MgZnC2N4 in R-3m, 2 + 2 superlattice by DFT-r2SCAN → κl,avg (300 K) 5.977 W m⁻¹ K⁻¹, κL (⊥ c, 300 K) 6.427 W m⁻¹ K⁻¹, lattice contribution to the c-axis thermal conductivity at 300 K 5.078 W m⁻¹ K⁻¹, orientation-averaged phonon thermal conductivity at 300 K for isotopically pure material 6.022 W m⁻¹ K⁻¹